| formula | symmetry | system | functional | remark | surface energy σ [J/m2] |
|---|---|---|---|---|---|
| Ca₃CuN₂O | No. 123 | (110) facet, 9.8 Å film | MACE-MPA-0 (machine-learned potential) | - | 0.61 |
| Cs₂NbBr₂I₄ | No. 12 | (001) facet, 13.1 Å film | r²SCAN | - | 0.05 |
| ordered NiGe₀.₅Si₀.₅ | No. 11 | (001) facet, 11.3 Å film | SevenNet-l3i5 (machine-learned potential) | - | 0.99 |
| ScHfIr₂ | No. 139 | (100) facet, 4.4 Å film | PET-OMAD-S (machine-learned potential) | - | 1.78 |
| ordered Mg₀.₂₅Zn₀.₇₅Rh | No. 166 | (112̄0) facet, 8.5 Å film | r²SCAN | - | 1.83 |
| NaCl-type gallium telluride | - | (001) facet, 17.4 Å film | HSE | doubtful: it includes the strain energy of another functional's geometry | 0.17 |
| LaIr₂GeSi | No. 107 | (100) facet, 16.5 Å film | HISS | doubtful: it includes the strain energy of another functional's geometry | 1.86 |
| Sr₂Cu₂ZnO₂Se₂ | No. 139 | (100) facet, 4.0 Å film | PET-MAD-S 1.6+D3(BJ) (machine-learned potential) | - | 1.03 |
| SrOsO₃ | No. 12 | (001) facet, 12.3 Å film | GGA-PBEsol | - | 0.95 |
| Zr5In3 | Fmmm | (110) surface, 12.7 Å film | HSE | doubtful: it includes the strain energy of another functional's geometry | 1.47 |
| V₅Sn | No. 65 | (100) facet, 6.5 Å film | r²SCAN | - | 2.37 |
| Ta2WMo6 | C2/m | (110) surface, 8.4 Å film | PET-OMAD-S (machine-learned potential) | - | 3.31 |